Simulation summary

CdCN2 in R-3m by r²SCAN+rVV10 → net magnetization 0.00 Bohr magnetons per atom
CsSr3PtI5 in Pmmm by rev-vdW-DF2 → formation energy per atom -1.34 eV/atom
B3P in R-3m by DFT (r2SCAN) → net magnetization 0.00 Bohr magnetons per atom
CsAg3TiS4 in P-43m by r²SCAN+rVV10 → atomic volume 27.6 Å³ per atom